Calculated properties

Task: estimate the DFT-PBEsol result for rhombohedral LiYTe2 [R-3m].
Answer: static dielectric constant 20

Q: What does DFT-PBEsol give for antiperovskite MgCNi3 ((001) in-plane biaxial strain of -3.6%, no out-of-plane cell relaxation)?
A: The ρ × λ parallel to the c axis is 10.01 10⁻¹⁶ Ω m², the strain energy is 45.06 meV/atom and the average in-plane normal stress (+ tensile, − compressive) is -20.69 GPa.

Q: What does DFT-HSE06 give for tetragonal LiSnP [P4/nmm]?
A: The calculated energy gap is 0.0 eV.

Task: estimate the DFT-r2SCAN result for rock-salt NaH (at a pressure of 12 GPa).
Answer: calculated energy gap 5.0 eV